{"formula": "BiSbSeTe₂", "case": "freestanding sheet", "xc": "HSE03", "theoretical minimum direct band gap [eV]": 1.333}
{"formula": "ZrSSe", "case": "sheet, two layers, parallel, Se over Zr", "xc": "PET-MAD-S 1.6+D3(BJ) (machine-learned potential)", "interlayer binding energy Eb of the two sheets [J/m2]": 0.328}
{"formula": "hexagonal LaCl3", "sg": "P63/m", "xc": "GGA-PBEsol", "formation energy [eV per atom]": -2.50, "lab value": "formation enthalpy = -2.775 eV/atom (hexagonal)"}
{"formula": "Al₂LaSbO₆", "sg": "P4/mmm, tetragonal", "case": "periodic 2/2 multilayer", "xc": "r²SCAN", "mean atomic volume [Å^3/atom]": 10.6}
{"formula": "Cs₂Pb₂Br₃Cl₃", "sg": "R3̄m, rhombohedral", "case": "periodic 1/1 multilayer", "xc": "PET-OMat-S (machine-learned potential)", "bulk modulus B [GPa]": 20}
{"formula": "silver", "sg": "Fm3̄m, cubic", "xc": "GGA-PBEsol", "remark": "doubtful", "DOS near EF (about ±0.4 eV) [states/eV per atom]": 0.262}
{"formula": "TaVNb₂N₄", "sg": "Pmm2, orthorhombic", "case": "periodic 1/1 multilayer", "xc": "PET-OMat-S (machine-learned potential)", "formation energy [eV per atom]": -1.15}
{"formula": "Bi₂Te₂S", "case": "freestanding sheet", "xc": "r²SCAN+D3(BJ)", "EA [eV]": 4.42}